| Compound | Theory | Remark | Result |
|---|---|---|---|
| Re adatom on W(110) | PBEsol | the same calculation in r2SCAN+rVV10 missed its lab check on barriers | adatom migration barrier for hopping in the most favourable direction 1.047 eV |
| a single Ru adatom on Cu(111) with Bi in a quarter of its top layer | r²SCAN+rVV10 in VASP | not checked against measurements; the adatom is metastable, as it's lower once it enters or rearranges the surface; functionals disagree on its spin; the added element's arrangement is assumed | adatom migration barrier for hopping in the most favourable direction 0.593 eV |
| a single Mo adatom on one layer of pseudomorphic Ti on Ta(110) | r²SCAN+rVV10 | not checked against measurements; the program warned about an electronic state; the added element's arrangement is assumed | adatom migration barrier for hopping in the most favourable direction 0.322 eV; activation energy for adatom exchange with a surface atom 0.791 eV |
| single Cu adatom on 1 ML pseudomorphic W/Mo(110) | RPBE | not checked against measurements; the added element's arrangement is assumed | adatom migration barrier for hopping in the most favourable direction 0.270 eV |
| Mo on Ru(0001)-supported pseudomorphic bilayer Pt (one adatom) | PBEsol | not checked against measurements; the adatom is metastable, as it's lower once it enters or rearranges the surface; functionals disagree on its spin; the added element's arrangement is assumed | adatom migration barrier for hopping in the most favourable direction 0.164 eV |
| isolated P atom adsorbed on the bare Ta termination of θ-TaN(0001) | RPBE | the same calculation in r2SCAN+rVV10 missed its lab check on barriers | adatom migration barrier for hopping in the most favourable direction 0.678 eV |
| single Rh adatom on uncoated AlN(10-10) | r²SCAN+rVV10 | this method missed its lab check on barriers | adatom migration barrier for hopping in the most favourable direction 0.403 eV; E_a for hopping along the second-fastest diffusion direction 1.128 eV |
| single Ta_ad on bare, dimerized Si(100) (buckled, p(2×2)) | PBEsol | the same calculation in r2SCAN+rVV10 missed its lab check on barriers; assumes that the spin changes freely along the path | adatom migration barrier for hopping in the most favourable direction 2.514 eV |
| single Mo adatom on 1 ML pseudomorphic Pt/Ir(111) | r²SCAN+rVV10 | not checked against measurements; functionals disagree on its spin; the added element's arrangement is assumed | adatom migration barrier for hopping in the most favourable direction 0.157 eV |
| a single Cl adatom on bare TiN(111), ending in Ti | rev-vdW-DF2 | the same calculation in r2SCAN+rVV10 missed its lab check on barriers; the program warned about an electronic state | adatom migration barrier for hopping in the most favourable direction 0.254 eV |
| O adatom on Pt(111) | PBEsol | the same calculation in r2SCAN+rVV10 missed its lab check on barriers | adatom migration barrier for hopping in the most favourable direction 0.674 eV |
| single N_ad on clean W2N(001) (β-Mo2N type, tetragonal) | r²SCAN+rVV10 | this method missed its lab check on barriers; the adatom is metastable, as it's lower once it enters or rearranges the surface; the slab's magnetism may be an artefact; the surface is metastable, as it has a lower form | adatom migration barrier for hopping in the most favourable direction 0.674 eV; E_a for hopping along the second-fastest diffusion direction 1.115 eV |
| single Co adatom on Co(0001) with 25% of the surface-layer atoms replaced by Ta | RPBE | not checked against measurements; the added element's arrangement is assumed | adatom migration barrier for hopping in the most favourable direction 0.704 eV; activation energy for adatom exchange with a surface atom 1.145 eV |